Computed values

Bi$_{3}$Rh (Pnma), (102) facet by r2SCAN+rVV10 => surface energy 0.49 J/m²
AgRhSm$_{2}$ (Fm-3m), (211) facet by r²SCAN => work function 3.08 eV
BrIZr (Pnnm), temperature: 300 by Boltzmann equation in PET-MAD, on a structure that the potential relaxed and DFT didn't => mean lattice thermal conductivity at 300 K by the Boltzmann equation in a learned potential 9.21 W/(m K), lattice thermal conductivity in its best direction at 300 K by the Boltzmann equation in a learned potential 14.57 W/(m K), lattice thermal conductivity in its worst direction at 300 K by the Boltzmann equation in a learned potential 0.42 W/(m K), ratio of the best direction's lattice thermal conductivity to the worst's at 300 K by the Boltzmann equation in a learned potential 34.59, mean lattice thermal conductivity with one isotope of each element at 300 K by the Boltzmann equation in a learned potential 9.29 W/(m K), mean width of the phonons, as a share of their frequency, at 300 K by the Boltzmann equation in a learned potential 0.73 %
Au$_{3}$Be$_{3}$Pd (R3c) by PBEsol => magnetic moment 0.00 μB per atom
Ge$_{2}$Rh$_{3}$Sb (P6/mmm), (11-21) facet by r2SCAN+rVV10 (remark: perhaps lowered by a distortion) => surface energy 1.28 J/m²
Al$_{5}$SiY$_{3}$ (P-62m) by PBEsol => density 3.90 g/cm³, energy above competing phases 63 meV/atom, states at Fermi level 0.42 per eV per atom
CaMo2O7 (P21) by r2SCANh => theoretical band gap 4.94 eV
Mg$_{2}$STe (R3m) by r2SCAN+rVV10 with independent particles and HSE06's gap, at 589 nm => birefringence at 589 nm, if that lies below the direct gap 0.011, refractive index at 589 nm, if that lies below the direct gap 2.27
Re$_{2}$TaTi (R-3m), (10-11) facet by PBEsol => surface energy 3.63 J/m²
Fe5O8 (P43212), element: Fe by r2SCAN+U, harmonic => root-mean-square displacement of Fe along one axis at 298 K by r2SCAN+U 0.07 Å
Cs$_{4}$CuF$_{22}$Ta$_{3}$ (P-1) by r2SCAN+rVV10 => shear modulus 6 GPa, Young's modulus 16 GPa
AgKSe (Cmcm) by r2SCAN+rVV10 => theoretical band gap 2.06 eV
C$_{3}$CaK$_{4}$N$_{6}$ (R-3m) by HSE06 => theoretical band gap 4.46 eV
Fe$_{2}$Lu$_{3}$Si$_{3}$ (Cmcm) by r²SCAN => density 8.59 g/cm³, energy above competing phases 7 meV/atom, cohesive energy 5.19 eV/atom, states at Fermi level 0.33 per eV per atom
AuGdO$_{3}$ (Pbcm) by HSE06, on the structure from r2SCAN, of the electrons alone, at long wavelengths => birefringence in HSE06 0.410, refractive index in HSE06 2.223
CdCuKTe$_{2}$ (Pnma) by HSE06 => theoretical band gap 1.27 eV